{"compound": "AuCd2InSe4", "space_group": "I-42m, no. 121", "method": "GGA-PBEsol", "remark": "without LO-TO splitting", "highest optical phonon frequency at Γ [cm⁻¹]": 202}
{"compound": "Cu3Au-type Ni3In", "system": "+5.4% shear strain between [110] and [001]", "method": "r²SCAN", "average nearest-neighbour interatomic distance [angstrom]": 2.566, "shortest bond length from Ni to its first coordination sphere [angstrom]": 2.566, "longest Ni–X distance (X = first-shell neighbor) [angstrom]": 2.666}